DFT results

PBE0 gives sodium beta-alumina (P63/mmc, No. 194) a compression modulus of 166 GPa. Measurements on it find a bulk modulus of 150 GPa (β-Al2O3).